the gas-phase abstraction Al(CH3CH(CH3)O)(CH3)2 + CF3 → Al(CH3CH(CH3)O)(CH2)(CH3) + CHF3 | ωB97M-V//ωB97X-D3(BJ) | reaction enthalpy at 298 K: -30.7 kJ/mol | Gibbs energy of reaction at 100 °C and 1 bar: -27.9 kJ/mol | Gibbs energy of reaction at 200 °C and 1 bar: -27.5 kJ/mol | Gibbs energy of reaction at 300 °C and 1 bar: -27.2 kJ/mol | Gibbs energy of reaction at 400 °C and 1 bar: -27.0 kJ/mol
hydroxylated monoclinic HfO2(-111) surface bearing 2.3 terminal OH and 2.3 bridging OH per nm², reaction O-H* + O-InMe2* → (O)2InMe* + CH4 (later ligand exchange; following O-H* + InMe3 → O-InMe2* + CH4; the grafted In is bonded to one O and one OH of the surface), 1.31 nm² cell | HSE06-D3(BJ)//r2SCAN+rVV10 | computed gap of the thin slab with its surface states (before the step): 5.43 eV | highest occupied level of the slab (before the step, relative to vacuum): -7.00 eV | lowest unoccupied level of the slab (before the step, relative to vacuum): -1.57 eV | computed gap of the thin slab with its surface states (at the transition state): 4.98 eV | computed gap of the thin slab with its surface states (after the step, with any gaseous product gone): 5.27 eV | highest occupied level of the slab (after the step, with any gaseous product gone, relative to vacuum): -6.90 eV
one cesium atom on an unsupported, defect-free monolayer of GaSe | r2SCAN+rVV10 (remark: this method missed its lab check) | binding energy (at its deepest site, against the free atom, positive if bound): 1.33 eV | energy relative to bulk Cs (at its deepest site): -0.55 eV
AlN(10-10) with 1 ML NH2 atop surface Al and 1 ML H atop surface N (one per site), band of the wag of NH2 bonded to Al and Hf (mixed with the twist of NH2 bonded to Al and Hf; one mode per cell) at the reacting site after the step N-H* + HfCl4 → N-HfCl3* + HCl, 0.9 nm² cell | r2SCAN+rVV10 (remark: not checked against measurements; noisy force constants; the product may have lower forms) | infrared intensity (per cell, field normal to the surface): 44 km/mol
ZnO, silicon–lithium defect pair (Si(Zn)–Li(Zn)), charge +1, Cs symmetry, local vibrational mode: the 5th highest of 8 found about its light atoms, in a phonon gap | r²SCAN (remark: further local modes may be missing) | share of the mode's kinetic energy (on an O 1.92 Å from the defect's Li): 0.21 | share of the mode's kinetic energy (on an O 1.93 Å from the defect's Li): 0.20 | share of the mode's kinetic energy (on the defect's Li): 0.13 | share of the mode's kinetic energy (on an O 1.67 Å from the defect's Si, the higher in share of 2 such): 0.04 | share of the mode's kinetic energy (on an O 1.67 Å from the defect's Si, the lower in share of 2 such): 0.04 | share of the mode's kinetic energy (on an O 1.64 Å from the defect's Si): 0.03
reaction Ru(acac)2(CO)2* → Ru(CH3C(O)CC(CH3)O)(acac)(CO)2* + H* on Ru/Si-terminated CsCl-type RuSi(110), acac: acetylacetonate | harmonic transition-state theory on optB88-vdW//rev-vdW-DF2 (remark: the same calculation in rev-vdW-DF2 missed its lab check on barriers) | log10 of the forward rate constant in s⁻¹ (200 °C): 2.7 | log10 of the forward rate constant in s⁻¹ (300 °C): 4.5 | log10 of the forward rate constant in s⁻¹ (400 °C): 5.8
F on N's site with added H near the interface of Al2O3 on GaN(0001), 0.4 Å into the GaN from interface 1, the Ga face, (0001), of GaN against Al2O3 | HSE06 (remark: one site in one model; this method missed its lab check) | isotropic Ga-69 hyperfine coupling of the atom with the most spin (charge state 0): 2698.0 MHz
the reaction Zn(C2H5)2* + WOF4* → Zn(C2H5)2F* + WOF3* on W(110) | optB88-vdW//rev-vdW-DF2 (remark: the same calculation in rev-vdW-DF2 missed its lab check; only an estimate, as no saddle converged; further bonds break past the saddle) | activation barrier from the separately adsorbed reactants: 2.17 eV
NbC (Fm-3m, No. 225), vacancy-mediated magnesium diffusion, on Nb's site, paired with a vacancy of Nb | optB86b-vdW on r2SCAN geometries (remark: not checked against measurements; activation energies built on it missed their lab check) | migration barrier (in all three dimensions): 5.08 eV | top of the highest hop in which the guest moves (above the lowest guest-vacancy pair): 2.79 eV
monoclinic ZrO2, chlorine–carbon defect pair (Cl(O)–C(O)), charge 0, spin 1/2, on the O site with 4 Zr at a mean 2.21 Å and the O site with 3 Zr at a mean 2.09 Å, about C1 symmetry, nucleus: O with 4 Zr at 2.14 to 2.36 Å, 2.76 Å from the atom with the most spin | DD-PBE0 on HSE06 geometries (remark: this charge is never the stable one) | isotropic ¹⁷O hyperfine coupling a: -4.88 MHz | axial ¹⁷O hyperfine coupling b (A∥ = a + 2b): -2.64 MHz | quadrupole coupling eQVzz/h of ¹⁷O: -0.90 MHz | net spin on the atom (in its Voronoi cell): 0.015 electrons
gas-phase reaction Mo(N(CH3)2)4 + Si(OH)(NH2)3 → Mo(OSi(NH2)3)(N(CH3)2)3 + HN(CH3)2, second reactant: a molecular model of a silanol on nitride; surface modeled: silicon nitride | r2SCAN-D4//ωB97X-D3(BJ) (remark: not checked against measurements; the new group bends back onto the metal, which a surface may not allow) | reaction enthalpy at 298 K: -38.0 kJ/mol
amorphous In-Zn-O with In:Zn = 1:1, O atom (of those within 4 Å) whose 1s level changes most at an O vacancy holding one H (charge -1; with two electrons trapped on metals) | LAK ΔSCF on r2SCAN geometries (remark: not checked against measurements; a learned potential made the glass; most sites may ionize in a larger cell; some sites aren't minima in HSE06; most sites are probably less stable than at charge +1) | scatter (1σ) of the core-level O 1s binding-energy shift (over 18 sites): 0.44 eV
aluminum adatom on rhenium (0001) | RPBE (remark: the same calculation in r2SCAN+rVV10 missed its lab check on barriers) | hopping diffusion barrier in the easiest direction: 0.215 eV
clean Mo(110) surface, band of the antisymmetric stretch of H bonded to Mo and Si (mixed with the symmetric stretch of H bonded to Mo and Si; 2 modes per cell) at the reacting site after the step SiH2Cl2 → SiH2Cl* + Cl*, 1.1 nm² cell | r2SCAN+rVV10 (remark: not checked against measurements; the product may have lower forms) | infrared intensity (per cell, field normal to the surface): 9.5 km/mol
gaseous Co(C2H5)Cl2I | PBE0-D3(BJ)//ωB97X-D3(BJ) (remark: spin-contaminated; a ground state's spin is unsure) | energy of the quartet relative to the doublet: -19.2 kJ/mol
La2Si2O7 glass, reaction La-O + NH3 → La-NH2 + H-O of one molecule with one La-O bond, at one 2.64 Å bond picked as typical, with the attacked La bonded to 8 O, and the leaving O to 1 Si and 3 La at angles of 94°, 98° and 113° to the bond | transition-state theory on r2SCAN+rVV10 (remark: not checked against measurements; a learned potential made the glass; other bonds change too; the search is unsure in glasses with a metal; the attacked bond doesn't fully break; a higher saddle may lie on the way; no tunnelling or back reaction) | log10 of the rate constant in s⁻¹ (once the molecule is beside the bond, 400 °C): 1.6 | log10 of the rate per bond in s⁻¹ (in equilibrium with the gas at 1 bar, 400 °C): -8.5 | log10 of the rate constant in s⁻¹ (once the molecule is beside the bond, 900 °C): 6.5 | log10 of the rate per bond in s⁻¹ (in equilibrium with the gas at 1 bar, 900 °C): -2.8
gas-phase reaction Ru(cyclo[CHCHCHCHN])(EtCp) + Si(NH2)4 → Ru(cyclo[CHCHCHCHN])(NH2) + Si(NH2)3(cyclo[C(CH2CH3)CHCHCHCH]), second reactant: a molecular model of an amino group; surface modeled: silicon nitride | PW6B95-D3(BJ)//ωB97X-D3(BJ) (remark: not checked against measurements) | transition-state enthalpy at 298 K (relative to the separated reactants, singlet path, step 1 of 2): 270.4 kJ/mol
amorphous Ga2O3, Ga atom (neighbours O at 1.82, 1.83 and 1.94 Å; H at 1.55 Å; nearest metal Ga at 2.84 Å; 1.55 Å from the defect) at an O vacancy holding two H (charge 0; as two H on metals; the missing O was bonded to 3 Ga; nearest metals Ga at 1.7 Å, Ga at 2.1 Å, Ga at 2.9 Å, Ga at 3.2 Å and Ga at 3.5 Å) | LAK on r2SCAN geometries (remark: such values missed their lab check; a learned potential made the glass; the sign means little, as η is near 1) | quadrupole coupling C_Q of ⁷¹Ga: 24.5 MHz | field-gradient asymmetry η: 0.97
cubic Y2O3 (Ia-3), Zr on Y's site next to a vacancy of O, charge 0, spin 1/2, on the Y site with 6 O at a mean 2.28 Å, about C1 symmetry, nucleus: Y with 5 O at 2.23 to 2.32 Å, 4.3 Å from the atom with the most spin | DD-PBE0 on HSE06 geometries (remark: the isotropic part lacks core polarization) | isotropic ⁸⁹Y hyperfine coupling a: -35.2 MHz | axial ⁸⁹Y hyperfine coupling b (A∥ = a + 2b): -3.82 MHz
aqueous-phase scission of the titanium–oxygen bond in Ti(OH)3-OTi(OH)3 (a molecular model for TiO2) by the H2PO4⁻ ion, 3 further explicit waters, etchant at 1 mol/L, a path on which the metal first binds the new group | r2SCAN-D4/SMD//B3LYP-D4 (remark: this method missed its lab check; the metal has fewer neighbors than in many solids, so may react far more easily than its film; the metal may hold too few waters; ωB97M-V's barriers on metals are below measured ones; forms with a further bridge, which can be much lower, were left out) | Gibbs energy barrier at 25 °C (largest rise from the reactants or any minimum reached first, even off the path): 57.2 kJ/mol | log10 of the Eyring rate per bond in s⁻¹ (25 °C, 1 mol/L of etchant): 2.8
Cu (Fm-3m, No. 225), randomly placed Ni atoms on Cu sites, 5.8 per 100 lattice sites, atoms at rest, averaged over directions | r2SCAN + Kubo-Greenwood on PBEsol geometries | residual resistivity: 4.2 μΩ cm | residual resistivity per defect concentration: 0.73 μΩ cm per % of sites
non-crystalline In–Ga–Zn oxide with [In]:[Ga]:[Zn] = 1:1:4, O atom (neighbours Zn at 1.91 Å (which has 4 O), Zn at 2.00 Å (4 O), Zn at 2.11 Å (4 O), In at 2.16 Å (6 O)), defect-free, quenched sample 5, 1 eV broadening, energy scale calibrated to ZnO's measured peak | r2SCAN with a full core hole (remark: such values missed their lab check; a learned potential made the glass) | onset of the O K-edge absorption (where the cross-section reaches 0.25 Mb): 532.19 eV | centroid of the O K-edge absorption (over 528 to 548 eV): 538.50 eV | peak energy of the O K-edge absorption (the only peak): 534.4 eV
protolytic elimination of H2 from GeH4 + HN(CH3)2 to form GeH3N(CH3)2 in the gas phase | transition-state theory with Eckart tunneling on PW6B95-D3(BJ)//ωB97X-D3(BJ) (remark: the same calculation in ωB97M-V missed its lab check on rates) | log10 of the rate constant in cm³ molecule⁻¹ s⁻¹ (100 °C, high-pressure limit): -38.4 | log10 of the rate constant in cm³ molecule⁻¹ s⁻¹ (200 °C, high-pressure limit): -33.2 | log10 of the rate constant in cm³ molecule⁻¹ s⁻¹ (300 °C, high-pressure limit): -29.7 | log10 of the rate constant in cm³ molecule⁻¹ s⁻¹ (400 °C, high-pressure limit): -27.2
bare Si0.5Ge0.5(100) with buckled dimers (p(2×2)), etch step (*Ge)(*Si)(*SiI)GeI → (*Ge)(*Si)GeI2 + *Si (I moving from its neighbour; once the site has reacted with 1 I2), 1.22 nm² cell | r2SCAN+rVV10 (remark: this method missed its lab check on barriers; a higher saddle may lie on the way; one random arrangement of the alloy; other bonds change too; the saddle covers only a later part of the step) | activation barrier: 0.40 eV
clean Co(0001) surface, Cl atom (bonded to 3 Co of the surface) of the adsorbed product of the step MoO2Cl2 → MoO2Cl* + Cl*, coverage 1.19 per nm² | RPBE ΔSCF on r2SCAN+rVV10 geometries (remark: its lab check passed, but had no case like this; the product may have lower forms) | core-level Cl 2p3/2 binding energy (from the Fermi level, calibrated to one measured line): 198.68 eV
amorphous Ga-Zn oxide (Ga:Zn = 5:1), Ga atom (bonded to 4 O; 2.55 Å from the defect) at interstitial H (charge -1; as a hydroxyl; nearest metals Zn at 2.5 Å, Ga at 2.5 Å, Ga at 2.6 Å, Ga at 2.6 Å and Ga at 2.8 Å) | r²SCAN (remark: such values missed their lab check; a learned potential made the glass; metals trap two of the electrons; the sign means little, as η is near 1) | quadrupole coupling C_Q of ⁷¹Ga: -8.2 MHz | field-gradient asymmetry η: 0.92
amorphous Ga-Zn-O with Ga:Zn = 1:2, O atom (bonded to 1 Ga and 2 Zn; 3.20 Å from the defect) at interstitial H (charge -1; as H on metal; nearest metals Zn at 1.6 Å, Zn at 2.0 Å, Zn at 2.4 Å, Ga at 2.5 Å and Ga at 2.9 Å) | r²SCAN (remark: not checked against measurements; a learned potential made the glass; usually not the lowest form at this charge; includes a lasting rearrangement of the glass; without the cell's charged background, about 0.2 eV higher per unit of positive charge; with the core hole its sign may differ) | initial-state O 1s binding-energy shift (relative to its element's mean in the defect-free film): -0.38 eV | initial-state O 1s binding-energy shift (relative to the same atom without the defect): -0.10 eV
aqueous Si–Ge oxidation reaction between H2SO5 and the SiH2(OH)–GeH3 molecular cluster model of SiGe, 3 further explicit waters, etchant at 1 mol/L, its parts already together, multistep oxidation | ωB97M-V/SMD//B3LYP-D4 (remark: this method missed its lab check; a lower path may exist; ωB97M-V's barriers for Ge and SiGe are far above those from measured etch rates) | gas-phase electronic part of the Gibbs energy barrier at 25 °C: 33.9 kJ/mol | continuum solvation part of the Gibbs energy barrier at 25 °C: -2.7 kJ/mol | zero-point part of the Gibbs energy barrier at 25 °C: 6.9 kJ/mol | thermal enthalpy part of the Gibbs energy barrier at 25 °C: -0.9 kJ/mol | entropic (-TΔS) part of the Gibbs energy barrier at 25 °C: 54.0 kJ/mol
monoclinic Hf0.5Zr0.5O2 of space group P21/c doped with Ga (3.12% of cation sites) and Sc (3.12% of cation sites), compensated by vacancies on 1.56% of O sites, stress-free, one quasi-random Hf15Zr15GaScO63 cell | r2SCAN+rVV10 | mean Born effective charge of Ga: 3.51 e | mean Born effective charge of Hf: 5.14 e | mean Born effective charge of Zr: 5.23 e | mean Born effective charge of Sc: 3.96 e | mean Born effective charge of O: -2.59 e
short-circuited Cr(001)/PbZr0.5Ti0.5O3(001)/Cr(001) capacitor with a tetragonal P4mm film, 16 cation planes thick, ending in (Zr,Ti)O2 below and PbO above, ordered alloy, bcc Cr strained to fit the film, abrupt single-domain model, polarized away from the top interface, planes counted from the interface that the polarization points away from | r2SCAN+rVV10 (remark: not checked against measurements) | density of states at the Fermi level in cation plane 1: 0.23 per eV per cation | density of states at the Fermi level in cation plane 2: 0.082 per eV per cation | density of states at the Fermi level in cation plane 3: 0.030 per eV per cation | density of states at the Fermi level in cation plane 4: 0.0096 per eV per cation | density of states at the Fermi level in cation plane 5: 0.0045 per eV per cation | density of states at the Fermi level in cation plane 6: 0.0081 per eV per cation
amorphous Al2O3 with 7.2 OH groups/nm², surface O atom (bonded to H and 2 Al; donating an H bond to O; 2.5 Å below the adsorbate-free surface's top heavy atom) beside intact adsorbed Hf(OEt)4, coverage 0.45 per nm² | r2SCAN ΔSCF on r2SCAN+rVV10 geometries (remark: its lab check passed, but had no case like this; one small patch, and a learned potential made the glass; the surface is metastable, as it has a lower form; a bond of the surface opens) | core-level O 1s binding energy (from the vacuum level of the adsorbate-free surface, calibrated to one measured line): 537.92 eV | core-level O 1s binding-energy shift (relative to the substrate's own line): 1.89 eV | initial-state part of the O 1s shift (relative to the substrate's own line): 1.37 eV | final-state (screening) part of the O 1s shift (relative to the substrate's own line): 0.52 eV
α-AlF3(01-12) at its fivefold-coordinated site, ligand transfer F* + SiCl3(CH3) → Cl* + SiFCl2(CH3), which hands Cl to a top Al atom (originally bonded to 5 F), 1.92 nm² cell | RPBE//r2SCAN+rVV10 (remark: r2SCAN+rVV10 missed its lab check on barriers; a more strongly bound state lies off this path; the ligand ends on another atom) | overall barrier (largest rise from any state to a later one, desorption included): 1.05 eV